Calculated properties

When orthorhombic Li2NiO2 (Cmc21) is calculated with r2SCAN+U, the density ρ is 4.10 g/cc and the ΔE vs. competing phases is 72 meV/atom. When tetragonal Ti2SeS2 (I4/mmm) is calculated with r2SCAN+rVV10, the density ρ is 4.26 g/cc, the ΔE vs. competing phases is 201 meV/atom, the E_coh is 5.11 eV atom⁻¹ and the DOS at the Fermi level is 0.59 per eV per atom. We ran r²SCAN on trigonal CuSc3O5 (P3m1) and found that its density ρ is 4.07 g/cc, its ΔE vs. competing phases is 75 meV/atom and its E_coh is 6.58 eV atom⁻¹. When orthorhombic LaCrS3 (Pnma) is calculated with r²SCAN, the density ρ is 4.81 g/cc, the ΔE vs. competing phases is -21 meV/atom and the E_coh is 5.06 eV atom⁻¹. As measured, LaCrS3 (monoclinic, P21/c) has a density of 4.22 g/cm³ (single crystal, X-ray density).